cassiterite (SnO2), point defect Si_O by r2SCAN with HSE06 band edges (remark: an unsure finite-size correction; such peaks were too low in GaN) => emission peak if radiative (hole capture at charge +5) 0.73 eV
diamond (C), point defect Al_C by r2SCAN with HSE06 band edges (remark: such peaks were too low in GaN; this method missed its lab check on levels) => emission peak if radiative (electron capture at charge 0) 3.94 eV
cubic TiSrO3, point defect Ru_Ti by r2SCAN with HSE06 band edges (remark: a charge may not be stable; such peaks were too low in GaN) => emission peak if radiative (hole capture at charge 0) 1.41 eV
tetragonal TiBaO3 [No. 99], point defect W_Ti by r2SCAN with HSE06 band edges + a polaron self-interaction correction (remark: the perfect host is probably unstable at 0 K; such peaks were too low in GaN) => emission peak if radiative (hole capture at charge +1) 2.50 eV
monoclinic As2Se3, point defect Mo_i by r2SCAN+rVV10 with HSE06 band edges (remark: a lower state may be missing; such peaks were too low in GaN) => emission peak if radiative (electron capture at charge +1) 0.92 eV
baddeleyite (ZrO2), point defect Mo_i by r2SCAN with HSE06 band edges (remark: a lower state may be missing; an unsure finite-size correction; such peaks were too low in GaN) => emission peak if radiative (hole capture at charge +2) 1.86 eV
sinoite (Si2ON2), point defect Cd_Si by r2SCAN with HSE06 band edges + a polaron self-interaction correction (remark: such peaks were too low in GaN) => emission peak if radiative (electron capture at charge -1) 3.15 eV
ordered Sc0.125Al0.875N [No. 8], point defect O_i, ordered phase of the alloy by r2SCAN with HSE06 band edges (remark: a lower state may be missing; such peaks were too low in GaN) => emission peak if radiative (hole capture at charge -2) 1.39 eV
Si2CN4 [Aea2], Gd on Si's site by r2SCAN with HSE06 band edges + a polaron self-interaction correction (remark: such peaks were too low in GaN; this method missed its lab check on levels) => emission peak if radiative (electron capture at charge 0) 3.55 eV
HfSiO4 [No. 141], point defect B_Si by r2SCAN with HSE06 band edges + a polaron self-interaction correction (remark: a charge may not be stable; such peaks were too low in GaN; this method missed its lab check on levels) => emission peak if radiative (electron capture at charge 0) 4.42 eV
cubic Y2O3 [Ia-3], Sr on Y's site, on the 8a site with 6 O neighbours at a mean 2.28 Å by r2SCAN with HSE06 band edges + a polaron self-interaction correction (remark: such peaks were too low in GaN; this method missed its lab check on levels) => emission peak if radiative (electron capture at charge 0) 3.60 eV
rutile MgF2 [P42/mnm], interstitial As by r2SCAN with HSE06 band edges (remark: a lower state may be missing; an unsure finite-size correction; such peaks were too low in GaN) => emission peak if radiative (electron capture at charge +2) 2.90 eV
Ta3N5 [Cmcm], Mg on Ta's site, on the 8f site with 6 N neighbours at a mean 2.09 Å by r2SCAN with HSE06 band edges (remark: such peaks were too low in GaN) => emission peak if radiative (electron capture at charge +1) 0.69 eV
yttrium aluminum nitride (YAl3N4) [No. 8], point defect As_N, ordered alloy, Wyckoff position 2a, coordinated by 4 Al at an average distance of 2.02 Å by r2SCAN with HSE06 band edges (remark: a lower state may be missing; a charge may not be stable; such peaks were too low in GaN) => emission peak if radiative (electron capture at charge +1) 2.27 eV
h-BN, point defect Ru_i by r2SCAN+rVV10 with HSE06 band edges (remark: a lower state may be missing; such peaks were too low in GaN) => emission peak if radiative (electron capture at charge +1) 2.09 eV
cristobalite-like GeSe2 [No. 122], point defect Ta_Ge by r2SCAN+rVV10 with HSE06 band edges (remark: such peaks were too low in GaN; this method missed its lab check on levels) => emission peak if radiative (electron capture at charge +1) 1.14 eV
α-Al2O3, point defect Pd_i by r2SCAN with HSE06 band edges (remark: a lower state may be missing; such peaks were too low in GaN) => emission peak if radiative (hole capture at charge 0) 2.53 eV
rhombohedral GeTe, point defect Cr_Ge by r2SCAN+rVV10 with HSE06 band edges (remark: such peaks were too low in GaN; this method missed its lab check on levels) => emission peak if radiative (hole capture at charge -1) 0.40 eV
bixbyite In2O3, point defect Se_O by r2SCAN with HSE06 band edges (remark: such peaks were too low in GaN) => emission peak if radiative (hole capture at charge 0) 0.79 eV
gallium nitride (GaN), point defect Mo_i by r2SCAN with HSE06 band edges (remark: a lower state may be missing; an unsure finite-size correction; such peaks were too low in GaN) => emission peak if radiative (electron capture at charge +3) 1.08 eV
B-Nb2O5 [C2/c], interstitial Cl by r2SCAN with HSE06 band edges (remark: a lower state may be missing; such peaks were too low in GaN) => emission peak if radiative (hole capture at charge -1) 1.10 eV
tungstenite (WS2) [No. 194], point defect Ce_W by r2SCAN+rVV10 with HSE06 band edges (remark: such peaks were too low in GaN; not checked against measurements) => emission peak if radiative (hole capture at charge -2) 0.80 eV
alpha-Si3N4 [P31c], Se on N's site, on the 6c site with 3 Si neighbours at a mean 1.73 Å by r2SCAN with HSE06 band edges (remark: such peaks were too low in GaN; this method missed its lab check on levels) => emission peak if radiative (hole capture at charge -1) 2.58 eV
ordered Hf0.5Zr0.5O2 [No. 2], point defect Zn_Zr, ordered phase of the alloy by r2SCAN with HSE06 band edges + a polaron self-interaction correction (remark: a charge may not be stable; such peaks were too low in GaN) => emission peak if radiative (electron capture at charge -1) 2.88 eV
rutile GeO2 [P42/mnm], Ta on Ge's site by r2SCAN with HSE06 band edges + a polaron self-interaction correction (remark: such peaks were too low in GaN; this method missed its lab check on levels) => emission peak if radiative (hole capture at charge 0) 2.52 eV
Al2MgO4 spinel [No. 227], point defect Ba_Mg by r2SCAN with HSE06 band edges + a polaron self-interaction correction (remark: such peaks were too low in GaN) => emission peak if radiative (electron capture at charge +1) 4.54 eV
B-Ta2O5, point defect P_Ta by r2SCAN with HSE06 band edges (remark: such peaks were too low in GaN) => emission peak if radiative (hole capture at charge -2) 2.51 eV
ferroelectric NbLiO3 [No. 161], point defect La_Li by r2SCAN with HSE06 band edges (remark: the carriers may be the host's own; a charge may not be stable; such peaks were too low in GaN) => emission peak if radiative (electron capture at charge +3) 3.25 eV
α-GeSe [Pnma], Ga on Ge's site by r2SCAN+rVV10 with HSE06 band edges (remark: a charge may not be stable; such peaks were too low in GaN; this method missed its lab check on levels) => emission peak if radiative (electron capture at charge 0) 0.57 eV
alpha-Ga2O3 [R-3c], S on O's site by r2SCAN with HSE06 band edges (remark: such peaks were too low in GaN) => emission peak if radiative (electron capture at charge +1) 2.23 eV
YAG (Y3Al5O12) [Ia-3d], B on O's site by r2SCAN with HSE06 band edges (remark: an unsure finite-size correction; such peaks were too low in GaN) => emission peak if radiative (hole capture at charge +2) 2.21 eV
MgO [Fm-3m], C on Mg's site by r2SCAN with HSE06 band edges (remark: such peaks were too low in GaN) => emission peak if radiative (electron capture at charge +2) 1.49 eV